LiCdPTe<sub>4</sub> (I-4, #82), -1.6% uniaxial strain along [110]
functional: r2SCAN+rVV10
calculated E<sub>g</sub> (direct): 1.344 eV

ditungsten nitride (W<sub>2</sub>N) (P6<sub>3</sub>/mmc, #194)
functional: PBEsol
lowest ω<sub>opt</sub>(Γ) (< 0 if imaginary): 46.38 cm-1